collision-limit rate theory on ωB97M-V//ωB97X-D3(BJ) run on gas-phase metathesis IrCl(CO)3 + Al(N(CH3)2)3 → Ir(N(CH3)2)(CO)3 + Al(N(CH3)2)2Cl (remark: not checked against measurements; no saddle was found, and the real rate may be far lower; the pair may be trapped as a complex) finished: log₁₀ of an upper limit to the reaction efficiency per collision at 100 °C in the high-pressure limit = -2.3, log₁₀ of an upper limit to the reaction efficiency per collision at 200 °C in the high-pressure limit = -1.7, log₁₀ of an upper limit to the reaction efficiency per collision at 300 °C in the high-pressure limit = -1.4, log₁₀ of an upper limit to the reaction efficiency per collision at 400 °C in the high-pressure limit = -1.1
collision-limit rate theory on ωB97M-V//ωB97X-D3(BJ) run on vapor-phase conversion of Hf(C2H5)2F2 and Zn(C2H5)2 into Hf(C2H5)3F and Zn(C2H5)F by exchange of ligands (remark: not checked against measurements; no saddle was found, and the real rate may be far lower; one step's saddle wasn't found in DFT) finished: log₁₀ of an upper limit to the reaction efficiency per collision at 100 °C in the high-pressure limit = -17.7, log₁₀ of an upper limit to the reaction efficiency per collision at 200 °C in the high-pressure limit = -14.1, log₁₀ of an upper limit to the reaction efficiency per collision at 300 °C in the high-pressure limit = -11.7, log₁₀ of an upper limit to the reaction efficiency per collision at 400 °C in the high-pressure limit = -10.0
collision-limit rate theory on ωB97M-V//ωB97X-D3(BJ) run on protolysis SnCl2 + (CH3)3CNH2 → Sn((CH3)3CNH)Cl + HCl (gas phase) (remark: this method missed its lab check on rates; no saddle was found, and the real rate may be far lower) finished: log₁₀ of an upper limit to the reaction efficiency per collision at 100 °C in the high-pressure limit = -11.7, log₁₀ of an upper limit to the reaction efficiency per collision at 200 °C in the high-pressure limit = -9.6, log₁₀ of an upper limit to the reaction efficiency per collision at 300 °C in the high-pressure limit = -8.3, log₁₀ of an upper limit to the reaction efficiency per collision at 400 °C in the high-pressure limit = -7.3